iron (Im3̄m), in shear on (110) along [1-11], other stresses relaxed by RPBE (remark: functionals differ widely for this metal) → shear stress (true) at 1.4% applied shear strain 0.92 GPa, shear stress (true) at 3.5% applied shear strain 2.20 GPa, shear stress (true) at 7% applied shear strain 3.93 GPa, shear stress (true) at 10.5% applied shear strain 5.33 GPa, shear stress (true) at 14% applied shear strain 6.11 GPa, shear stress (true) at 17.5% applied shear strain 6.19 GPa
Mo (Im-3m), under a constant hydrostatic tension of 2 GPa, in shear on (112) along [-1-11], other stresses relaxed, stress and strain counted from the hydrostatic state by DFT (PBEsol) → shear stress (true) at 19.2% applied shear strain 15.9 GPa, shear stress (true) at 21% applied shear strain 15.2 GPa